First-principles data

## Ge vacancy near the SiO2/Si0.75Ge0.25(110) interface (Si0.75Ge0.25 strained to Si), z = 8.7 Å into Si0.75Ge0.25, with z = 0 at interface 1, site surrounded by 2 Ge and 2 Si nearest neighbours
HISS results
remark: one site in one model; the same calculation in HSE06 missed its lab check
transition level above valence band of Si0.75Ge0.25 (+1/0): 0.08 eV
transition level above valence band of Si0.75Ge0.25 (0/-1): 0.67 eV